Calculated properties

With mTASK, we obtain for ZrSn2S5Se in P3m1 a m_e* of 0.61 mₑ.